DFT results

* BaZnF4 (space group Cmc2_1, #36), (0 1 0) facet, F-terminated, with F and Ba beneath: r²SCAN tensile surface stress averaged over directions 0.3 N/m
* Fe2Co3Ni2 (space group C2/m, #12), (1 0 0) facet, Fe-terminated, with Co beneath: r²SCAN moment within spheres of topmost atoms (Fe) 3.18 μB, moment within spheres of topmost atoms (Co) 2.04 μB, moment within spheres of topmost atoms (Ni) 0.78 μB
* GaAlO3 (space group R32), interstitial O: HSE06 zero phonon line (electron capture at charge +1) 4.69 eV, relaxation energy (electron capture at charge +1) 1.71 eV, emission peak if radiative (electron capture at charge +1) 2.99 eV, emission width at 300 K (electron capture at charge +1) 0.91 eV
* AmIF (space group P4/nmm): r2SCAN+rVV10 layer electron affinity 2.29 eV, layer thickness between outermost nuclei 6.03 Å, layer strain when freed -1.5 %, layer spacing in the crystal 8.59 Å, shortest contact between layers 4.09 Å
* TaMo5 (space group C2/m), (100) surface, ending in 2 Mo over TaMo: r²SCAN tensile surface stress averaged over directions 2.9 N/m
* CaF2 (space group Fm-3m), interstitial H next to interstitial H: HSE06 net spin moment (charge +2) 0 μB, net spin moment (charge 0) 0 μB, net spin moment (charge -2) 0 μB
* W2MoSe2S4 (space group P-6m2, #187), F on the Se site: r2SCAN+rVV10 with HSE06 band edges zero phonon line (hole capture at charge 0) 1.05 eV, relaxation energy (hole capture at charge 0) 0.33 eV, mean phonon energy (hole capture at charge 0) 25 meV, lower bound on the Huang Rhys factor (hole capture at charge 0) 13.3, classical barrier to nonradiative capture (hole capture at charge 0) 0.38 eV, emission peak if radiative (hole capture at charge 0) 0.71 eV
* β-SnF2 (space group P2_12_12_1, #19), (1 0 1) facet, Sn-terminated, with F beneath, from the bulk band edges: r²SCAN ionization energy 5.90 eV